DFT results

r2SCAN run on HfTi2NbN4 in P-1 finished: N(E) within ~0.4 eV of EF = 0.382 states/eV per atom